First-principles data

Crystal & System & Theory & Remark & Result \\
\hline
Si–O bond scission in Si(OH)$_{3}$-OSiH$_{3}$, a molecular model of SiO$_{2}$, via acidic hydrolysis with H$_{3}$O⁺ in water & 1 further explicit water, etchant at 1 mol/L, associative path & ωB97M-V/SMD//B3LYP-D4 & this method missed its lab check; with so few waters the separated reactants lie too high, so the etchant seems too reactive & G(reactant complex) − G(separated reactants) at 25 °C 23.7 kJ mol⁻¹; ΔG(INT) vs. separated reactants (adduct, 25 °C) 75.3 kJ mol⁻¹; Gibbs free energy of the product complex relative to the separated reactants at 25 °C 49.3 kJ mol⁻¹ \\
aqueous cleavage of the Sn-O bond of Sn(OH)3-OIn(OH)2(H2O) (a cluster model of an oxide of In, Ga, Zn or Sn, such as IGZO or ITO) by OH⁻ & 3 further explicit waters, etchant at 1 mol/L, hydrolysis & PBE0-D3(BJ)/SMD//B3LYP-D4 & this method missed its lab check; includes the metal's uptake of water; the metal may hold too few waters; forms with a further bridge, which can be much lower, were left out & G(reactant complex) − G(separated reactants) at 25 °C -104.6 kJ mol⁻¹; activation free energy ΔG‡ for breaking the Sn-O bond at 25 °C (referenced to infinitely separated reactants) -66.5 kJ mol⁻¹; Gibbs free energy of the product complex relative to the separated reactants at 25 °C -70.7 kJ mol⁻¹ \\
aqueous cleavage of the Hf-O bond of Hf(OH)3-OZr(OH)3 (a cluster model of doped or mixed HfO2) by HCl & 3 further explicit waters, etchant at 1 mol/L, its parts already together, a path on which the metal first binds the new group & LC-ωPBE-D3(BJ)/SMD//B3LYP-D4 & this method missed its lab check; includes the metal's uptake of water; the metal may hold too few waters; forms with a further bridge, which can be much lower, were left out & G(reactant complex) − G(separated reactants) at 25 °C -107.3 kJ mol⁻¹; ΔG‡(TS1) vs. separated reactants (Hf–Cl formation, 25 °C) -83.6 kJ mol⁻¹; Gibbs free energy of the intermediate (bond intact, new non-water ligand on the metal) relative to the separated reactants at 25 °C -133.6 kJ mol⁻¹; ΔG‡(TS2) with respect to the separated reactants for Hf–O bond scission at 25 °C -55.7 kJ mol⁻¹; Gibbs free energy of the product complex relative to the separated reactants at 25 °C -101.1 kJ mol⁻¹ \\
Si–O bond cleavage by HF in the low-k organosilicate cluster model Si(CH$_{3}$)$_{3}$-OSiH$_{3}$ in aqueous solution & 3 further explicit waters, etchant at 1 mol/L, associative path & ωB97M-V/C-PCM//B3LYP-D4 & this method missed its lab check & G(reactant complex) − G(separated reactants) at 25 °C 33.6 kJ mol⁻¹; ΔG(INT) vs. separated reactants (adduct, 25 °C) 121.8 kJ mol⁻¹; Gibbs free energy of the product complex relative to the separated reactants at 25 °C 25.0 kJ mol⁻¹ \\
the aqueous cleavage of the Si-Ge bond of Si(GeH3)(OH)2-GeH3 (a cluster model of SiGe) by water (helped by ethylenediamine) & 3 further explicit waters, etchant at 1 mol/L, associative path & LC-ωPBE-D3(BJ)/SMD//B3LYP-D4 & this method missed its lab check & G(reactant complex) − G(separated reactants) at 25 °C -4.0 kJ mol⁻¹; Gibbs free energy difference ΔG at 25 °C of transition state 1 (Si-O formation accompanied by H transfer) with respect to the sum of the isolated reactants 42.4 kJ mol⁻¹; free energy of intermediate 1 (adduct) at 25 °C with respect to the separated reactants 30.9 kJ mol⁻¹; free energy of intermediate 2, with the bond cleaved and a new group on the centre, relative to the isolated reactants at 25 °C -7.8 kJ mol⁻¹; free energy of the third activated complex (H transfer) relative to the sum of the individual reactant free energies at 25 °C 4.0 kJ mol⁻¹; Gibbs free energy of the product complex relative to the separated reactants at 25 °C -92.2 kJ mol⁻¹ \\
the aqueous cleavage of the Si-N bond of Si(NH2)3-NH2 (a cluster model of silicon nitride) by HF with acetic acid & 3 further explicit waters, etchant at 1 mol/L, its parts already together, associative path & PBE0-D3(BJ)/SMD//B3LYP-D4 & this method missed its lab check & G(reactant complex) − G(separated reactants) at 25 °C -23.3 kJ mol⁻¹; ΔG‡(TS1) vs. separated reactants (Si–F formation, 25 °C) -1.6 kJ mol⁻¹; free energy of intermediate 1 (adduct) at 25 °C with respect to the separated reactants -54.2 kJ mol⁻¹; relative free energy at 25 °C of the adduct formed as the second intermediate, with the sum of the isolated reactants set to zero -79.8 kJ mol⁻¹; ΔG(INT3, adduct) vs. separated reactants at 25 °C -43.3 kJ mol⁻¹; ΔG of adduct intermediate IM4 with respect to the separate reactants at 25 °C -60.0 kJ mol⁻¹ \\
hydrolysis by H2O(l) of the Si–N linkage in hydrogen-rich nitride or polysilazane modeled as the SiH$_{2}$(NH$_{2}$)-NHSiH$_{3}$ cluster & 3 further explicit waters, in pure water, associative path & ωB97M-V/C-PCM//B3LYP-D4 & this method missed its lab check & G(reactant complex) − G(separated reactants) at 25 °C 22.3 kJ mol⁻¹; ΔG‡(TS1) vs. separated reactants (Si–O formation, 25 °C) 84.2 kJ mol⁻¹; free energy of intermediate 1 (adduct) at 25 °C with respect to the separated reactants -8.0 kJ mol⁻¹; G$_{rel}$ of the 2nd TS (H transfer, 25 °C, reference: reactants at infinite separation) 34.2 kJ mol⁻¹; relative free energy at 25 °C of the adduct formed as the second intermediate, with the sum of the isolated reactants set to zero 27.8 kJ mol⁻¹; ΔG(INT3, adduct) vs. separated reactants at 25 °C 14.6 kJ mol⁻¹ \\
the aqueous cleavage of the Sc-O bond of Sc(OH)F(H2O)-OSc(OH)2(H2O) (a cluster model of Sc2O3) by F⁻ & 3 further explicit waters, etchant at 1 mol/L, a path on which the metal first binds the new group & LC-ωPBE-D3(BJ)/SMD//B3LYP-D4 & this method missed its lab check; includes the metal's uptake of water; the metal may hold too few waters; forms with a further bridge, which can be much lower, were left out & G(reactant complex) − G(separated reactants) at 25 °C -46.9 kJ mol⁻¹; ΔG‡(TS1) vs. separated reactants (Sc–F formation, 25 °C) -8.1 kJ mol⁻¹; Gibbs free energy of the intermediate (bond intact, new non-water ligand on the metal) relative to the separated reactants at 25 °C -75.0 kJ mol⁻¹; ΔG‡(TS2) with respect to the separated reactants for Sc–O bond scission at 25 °C -25.3 kJ mol⁻¹; Gibbs free energy of the product complex relative to the separated reactants at 25 °C -49.5 kJ mol⁻¹ \\
reaction of H$_{3}$PO$_{4}$ with InCl$_{2}$(H$_{2}$O)–NH$_{2}$ (model compound for InN) that cleaves the In–N linkage in aqueous solution & 3 further explicit waters, etchant at 1 mol/L, a path on which the metal first binds the new group & LC-ωPBE-D3(BJ)/SMD//B3LYP-D4 & this method missed its lab check; includes the metal's uptake of water; the metal may hold too few waters & G(reactant complex) − G(separated reactants) at 25 °C -31.5 kJ mol⁻¹; ΔG‡(TS1) vs. separated reactants (In–O formation, 25 °C) -6.0 kJ mol⁻¹; Gibbs free energy of the intermediate (bond intact, new non-water ligand on the metal) relative to the separated reactants at 25 °C -49.5 kJ mol⁻¹; ΔG‡(TS2) with respect to the separated reactants for In–N bond scission at 25 °C 19.2 kJ mol⁻¹; Gibbs free energy of the product complex relative to the separated reactants at 25 °C -45.0 kJ mol⁻¹ \\
aqueous cleavage of the Si-Ge bond of Si(OSiH3)2(GeH3)-GeH3 (a cluster model of SiGe under its native oxide) by HF & 3 further explicit waters, etchant at 1 mol/L, associative path & ωB97M-V/C-PCM//B3LYP-D4 & this method missed its lab check & G(reactant complex) − G(separated reactants) at 25 °C 42.1 kJ mol⁻¹; relative Gibbs free energy of TS1 (Si-F bond forming and 2 H transfers, 25 °C, separated reactants set to zero) 61.7 kJ mol⁻¹; free energy of intermediate 1 (adduct) at 25 °C with respect to the separated reactants 62.4 kJ mol⁻¹; ΔG‡(TS2) with respect to the separated reactants for Si–Ge bond scission at 25 °C 85.8 kJ mol⁻¹; free energy of intermediate 2, with the bond cleaved and a new group on the centre, relative to the isolated reactants at 25 °C 44.8 kJ mol⁻¹; Gibbs free energy of the product complex relative to the separated reactants at 25 °C -76.5 kJ mol⁻¹ \\
aqueous cleavage of the P-O bond of [PH(O)2-OCH2CH3]⁻ by acid hydrolysis with H3O⁺ & 3 further explicit waters, etchant at 1 mol/L, direct path with no adduct & r2SCAN-D4/SMD//B3LYP-D4 & this method missed its lab check & G(reactant complex) − G(separated reactants) at 25 °C -9.5 kJ mol⁻¹; transition-state free energy relative to infinitely separated reactants at 25 °C (new P–O bond forms as old P–O bond breaks, with 2 H transfers) 98.5 kJ mol⁻¹; Gibbs free energy of the product complex relative to the separated reactants at 25 °C -18.8 kJ mol⁻¹ \\
aqueous cleavage of the Si-Cl bond of Si(OSiH3)(OH)2-Cl (a cluster model of SiO2 with leftover Cl) by water & 3 further explicit waters, in pure water, direct path with no adduct & LC-ωPBE-D3(BJ)/SMD//B3LYP-D4 & this method missed its lab check & G(reactant complex) − G(separated reactants) at 25 °C 8.1 kJ mol⁻¹; Gibbs free energy of the transition state (Si–O formation, Si–Cl cleavage and H transfer) relative to the separated reactants at 25 °C 44.2 kJ mol⁻¹; Gibbs free energy of the product complex relative to the separated reactants at 25 °C -16.0 kJ mol⁻¹ \\